Calculated properties

Calculations on tetragonal LiHg2BSe4 (space group I-4, No. 82) (+1.5% (001) biaxial strain) with r²SCAN (remark: without LO-TO splitting) yield a highest-frequency Γ mode without LO–TO splitting of 549 cm-1.

Calculations on hexagonal In3NP2 (space group P63mc, No. 186) with GGA-PBEsol (remark: without LO-TO splitting) yield a highest-frequency Γ mode without LO–TO splitting of 502 cm-1.

With PET-MAD-S 1.6+D3(BJ) (machine-learned potential), we obtain for rhombohedral CsAg2RhF6 (space group R-3, No. 148) (remark: without LO-TO splitting) a highest-frequency Γ mode without LO–TO splitting of 525 cm-1.

Calculations on trigonal CaInGeH (space group P3m1, No. 156) with GGA-PBEsol (remark: without LO-TO splitting) yield a highest-frequency Γ mode without LO–TO splitting of 1134 cm-1.